Within DFT (r2SCAN), LuY₅S₆ [C2/m] is found to have a Lu–S nearest-neighbor distance of 2.70 Å and an Y–S nearest-neighbor distance of 2.75 Å.